C impurity at the Sigma 11 (332) symmetric tilt boundary about [1-10] in fcc Cu (one solute atom per 1.20 nm²) was studied in DFT (r2SCAN) (remark: not checked against measurements), where its free-surface segregation energy from an interstitial site in bulk Cu (negative if bound) (solute at its most stable site on either fracture surface) equals -0.60 eV.
carbon at the coincidence interface of copper (111) with silicon-terminated 3C-SiC(111) (one solute atom per 0.72 nm², matched at 13:9 surface cells, rotated by 13.9°, SiC strained by -1.4% and -1.4%) was studied in DFT (r2SCAN) (remark: not checked against measurements; an idealized interface, with no sites tried inside the SiC; the conductor would break within itself first), where its free-surface segregation energy from an interstitial site in bulk Cu (negative if bound) (solute on the Cu fracture surface) equals -0.30 eV.
Within DFT (r2SCAN), C at the coincidence interface of Cu(111) with Al-terminated wurtzite AlN(0001) (one solute atom per 0.72 nm², matched at 13:9 surface cells, rotated by 13.9°, AlN strained by -2.2% and -2.2%) (remark: not checked against measurements; an idealized interface, with no sites tried inside the AlN; the conductor would break within itself first) is found to have a free-surface segregation energy from an interstitial site in bulk Cu (negative if bound) (solute on the Cu fracture surface) of -0.29 eV.
O at the coincidence interface of Cu(111) with two sheets of graphene (one solute atom per 0.66 nm², matched at 12:13 surface cells, rotated by 16.1°, graphene strained by -1.5% and -1.5%) was studied in r²SCAN+rVV10 (remark: not checked against measurements; an idealized interface, with no sites tried inside the graphene), where its free-surface segregation energy from an interstitial site in bulk Cu (negative if bound) (solute on the graphene fracture surface) equals 1.15 eV.